a slab model of the monoclinic ZrO2 (001) surface (P21/c, free-standing, 6 cation layers) (2×1 cell with bare faces: 1 Ba substituted for Zr, 1 V_O, 54 Å² cell, dopant layer = 2nd cation layer from the surface) was studied in one-shot HSE06 on r2SCAN+rVV10 orbitals and geometries (remark: not checked against measurements; includes a lasting rearrangement of the host), where its Ba solution energy with rock-salt BaO as the Ba source and monoclinic ZrO2 as the sink equals 0.533 eV per Ba. Within PBEsol on rescaled r2SCAN geometries, O trapped at a vacancy of Si in CoSi2 in Fm-3m (O next to 1 Si and 2 Co) (remark: not checked against measurements) is found to have a binding energy of interstitial oxygen to the vacancy excluding ZPE (positive for attraction) of 0.52 eV and an O–vacancy binding energy (relative to interstitial O, positive for attraction, with r2SCAN ZPE correction) of 0.52 eV.